{"formula": "In2Ta2O5", "sg": "Pm", "xc": "DFT (r2SCAN)", "cell volume per atom [Å^3/atom]": 17.1}